Ba2N2Br (C2/c) by PET-OMat-S (machine-learned potential) => lowest Γ-point phonon frequency excluding acoustic modes (imaginary reported as negative) 58.28 cm^-1
BaAl2S2Se2 (Cccm) by PET-OMAD-S (machine-learned potential) => lowest Γ-point phonon frequency excluding acoustic modes (imaginary reported as negative) 33.75 cm^-1, lattice thermal conductivity at 300 K, averaged over x, y and z 1.897 W/m·K, isotropic average of the lattice thermal conductivity tensor at 300 K in the absence of isotopic disorder 1.916 W/m·K
Tl3RbS2 (P-4m2), at 0.5 GPa by HSE06 => lowest Γ-point phonon frequency excluding acoustic modes (imaginary reported as negative) -87.82 cm^-1
Sc4GaB3O12 (P-1) by PBEsol => lowest Γ-point phonon frequency excluding acoustic modes (imaginary reported as negative) -235.5 cm^-1, average ε∞ 3.951, long-wavelength refractive index n∞ averaged over polarisation directions 1.988
Co3Si (P63/mmc) by r²SCAN => lowest Γ-point phonon frequency excluding acoustic modes (imaginary reported as negative) 49.58 cm^-1
xenon difluoride (I4/mmm) by vdW-DF3-opt1 => lowest Γ-point phonon frequency excluding acoustic modes (imaginary reported as negative) 124.8 cm^-1
Eu2Pd3 (Immm) by r²SCAN => lowest Γ-point phonon frequency excluding acoustic modes (imaginary reported as negative) 62.12 cm^-1
RhPdZnAl (P4mm), -1.5% axial strain in the [110] direction by r²SCAN => lowest Γ-point phonon frequency excluding acoustic modes (imaginary reported as negative) 119.7 cm^-1
Lu2ScSn3O6 (C2/m) by MACE-MPA-0 (machine-learned potential) => lowest Γ-point phonon frequency excluding acoustic modes (imaginary reported as negative) 28.45 cm^-1
Y2RuAl (P4/mmm) by PBEsol => lowest Γ-point phonon frequency excluding acoustic modes (imaginary reported as negative) 108.5 cm^-1, e-ph resistivity at 300 K (I ∥ ab) 19.61 μΩ·cm, ρph(300 K) along c 17.67 μΩ·cm, electron-phonon coupling constant λ 0.331, average distance an electron travels between collisions at 300 K 8.389 nm
CaCo2GeP (I4mm) by MACE-MPA-0 (machine-learned potential) => lowest Γ-point phonon frequency excluding acoustic modes (imaginary reported as negative) 141.8 cm^-1
Ba3Au2Zn2As4 (P-3m1) by r²SCAN => lowest Γ-point phonon frequency excluding acoustic modes (imaginary reported as negative) 34.53 cm^-1